With PBEsol ΔSCF on r²SCAN+rVV10 geometries, we obtain for a C atom (in C10H24MoN3; bonded to 3 H and C; one of 6 alike) of the adsorbed product of the step O-H* + Mo(NtBu)2(NMe2)2 → O-Mo(NtBu)2(NMe2)* + HNMe2 on low-cristobalite SiO2 (101) facet terminated by single silanols at 4.9/nm² (0.61 nm⁻² coverage) (remark: not checked against measurements; the product may have lower forms) a core-level C 1s binding-energy shift (relative to C bonded to 3 H and C in gaseous Mo(NtBu)2(NMe2)2) of 0.03 eV.

With PBEsol ΔSCF on r²SCAN+rVV10 geometries, we obtain for a C atom (bonded to H, C and S, and to Ru of the surface; one of 2 alike) of intact adsorbed thiophene on Ru(0001) (clean surface) (0.99 nm⁻² coverage) (remark: not checked against measurements; at best metastable, as a reacted form is lower) a core-level C 1s binding-energy shift (relative to C bonded to H, C and S in gaseous thiophene, after adding the adsorbate-free surface's work function) of -1.08 eV.